Q: What does r²SCAN ΔSCF give for a Ga atom (neighbours O at 1.88, 1.92, 1.94, 1.95 and 1.96 Å; nearest metal Zn at 2.80 Å) in low-density amorphous structure of InGaZnO4 at 5.24 grams per cubic centimetre (no defects, quench #2) (remark: not checked against measurements; a learned potential made the glass)?
A: The XPS chemical shift ΔE_b of the Ga 2p level relative to its mean in the defect-free film is -0.52 eV.